{"formula": "CH3Cl/t-WSi2(112) (Si-terminated)", "xc": "optB88-vdW//rev-vdW-DF2", "remark": "the same calculation in rev-vdW-DF2 missed its lab check", "adsorption energy (negative if bound) [eV]": -0.40, "formation energy (against CH4(g), HCl(g) and H2(g)) [eV]": 0.43}
{"formula": "3C-SiC (F-43m) with B on 6.25% of the Si sites (3.0×10²¹ cm⁻³)", "case": "periodic array of neutral dopants, at the undoped r2SCAN lattice, no spin-orbit coupling", "xc": "r²SCAN", "remark": "not checked against measurements", "Fermi level below the valence band edge [eV]": 0.258, "Fermi level below the conduction band edge [eV]": 1.977}
{"formula": "gaseous SeH(nPr)", "xc": "PBE0-D3(BJ)", "Se-H distance (centre to ligand) [Å]": 1.467, "Se-C distance (centre to ligand) [Å]": 1.955, "intrinsic atomic orbital charge on the central Se [e]": -0.04, "Bader charge on the central Se [e]": 0.15}
{"formula": "dissociation of BH3(NH3) into BH2(NH3) and H in the gas phase", "xc": "r²SCAN-D4//ωB97X-D3(BJ)", "remark": "not checked against measurements", "bond dissociation energy at 0 K [eV]": 4.11}
{"formula": "amorphous-phase HfO2, θ(F) = 6.7 nm⁻²", "case": "ligand transfer F* + SnCl4 → Cl* + SnFCl3, which hands Cl to a top Hf atom (originally bonded to 5 F and 1 O), surface unit cell of 1.19 nm²", "xc": "transition-state theory on r²SCAN+rVV10", "remark": "this method missed its lab check on barriers; a higher saddle may lie on the way; a lower path may exist; one patch of a glass that a learned potential made; the barrier may be largely the molecule's release from another site; the products lie above the transition state; the surface is metastable, as it has a lower form", "log10 of the rate of crossing the barrier in s⁻¹ (from the gas at 1 Torr, per free site, 250 °C)": 3.6, "log10 of the rate of crossing the barrier in s⁻¹ (from the gas at 1 Torr, per free site, 350 °C)": 3.0, "log10 of the rate constant of crossing the barrier in s⁻¹ (from the adsorbed state, 150 °C)": 3.0, "log10 of the rate constant of crossing the barrier in s⁻¹ (from the adsorbed state, 250 °C)": 4.7, "log10 of the rate constant of crossing the barrier in s⁻¹ (from the adsorbed state, 350 °C)": 5.9}
{"formula": "the reaction cyclo[CCH2CH(O)CHCHCH]* + O* → cyclo[CCHCH(O)CHCHCH]* + OH* on Mo(110)", "xc": "harmonic transition-state theory on optB88-vdW//rev-vdW-DF2", "remark": "the same calculation in rev-vdW-DF2 missed its lab check on barriers", "log10 of the forward rate constant in s⁻¹ (200 °C, per site at unit coverages)": -1.6, "log10 of the forward rate constant in s⁻¹ (300 °C, per site at unit coverages)": 1.0, "log10 of the forward rate constant in s⁻¹ (400 °C, per site at unit coverages)": 2.8, "log10 of the backward rate constant in s⁻¹ (300 °C, per site at unit coverages)": 8.1}
{"formula": "amorphous In-Ga-Zn oxide (In:Ga:Zn = 3:1:2)", "case": "Ga atom (bonded to 5 O; 3.93 Å from the defect) at interstitial H (charge -1; as H on metal; nearest metals In at 1.7 Å, Ga at 2.9 Å, In at 3.0 Å, In at 3.4 Å and In at 3.4 Å)", "xc": "r²SCAN", "remark": "not checked against measurements; a learned potential made the glass; usually not the lowest form at this charge; without the cell's charged background, about 0.2 eV higher per unit of positive charge; with the core hole its sign may differ", "initial-state Ga 1s binding-energy shift (relative to its element's mean in the defect-free film) [eV]": -0.12, "initial-state Ga 1s binding-energy shift (relative to the same atom without the defect) [eV]": 0.07}
{"formula": "surface monovacancy on fcc Rh(111)", "case": "unreconstructed surface", "xc": "PBEsol", "remark": "the same calculation in r2SCAN missed its lab check on pure metals' adatoms", "migration barrier [eV]": 1.56, "activation energy of diffusion, formation plus migration [eV]": 2.95}
{"formula": "the gas-phase dissociation MoCl2(NH2) → MoCl2 + NH2", "xc": "PBE0-D3(BJ)//ωB97X-D3(BJ)", "remark": "not checked against measurements", "bond dissociation energy at 0 K [eV]": 3.60}
{"formula": "adsorbate-free monoclinic WO3(001) surface", "case": "ordered monolayer of the amine C12H27N (R-NH2 → RNH2*, R = dodecyl)", "xc": "rev-vdW-DF2", "remark": "this kind of calculation missed its lab check", "packing density with the lowest energy per molecule (out of 1.84 and 3.69) [molecules/nm²]": 3.69}
{"formula": "gaseous MoH2Cl4⁻", "case": "doublet, rearranged, anion of: tetrachlorodihydridomolybdenum", "xc": "ωB97X-D3(BJ)", "Hirshfeld charge on the Mo atom [e]": 0.39, "Hirshfeld charge on each H atom [e]": 0.00, "least positive Hirshfeld charge on one Cl atom [e]": -0.41, "most positive Hirshfeld charge on one Cl atom [e]": -0.32, "Hirshfeld spin population on the Mo atom": 0.82, "Hirshfeld spin population on each H atom": 0.01}
{"formula": "vacuum-separated ZrO2 (011) slab containing 8 cation planes and constructed from the non-centrosymmetric orthorhombic structure (space group Pca2_1)", "case": "polar c axis, F⁻ adsorption on the positive face and F-for-O substitution on the negative face, 1 of each per 38 Å² surface cell", "xc": "r²SCAN+rVV10", "remark": "not checked against measurements", "surface stress along the cell's 5.27 Å edge (positive if tensile) [N/m]": -0.18, "surface stress perpendicular to the cell's 5.27 Å edge (positive if tensile) [N/m]": 3.62, "magnitude of the shear surface stress along the cell's 5.27 Å edge [N/m]": 0.01}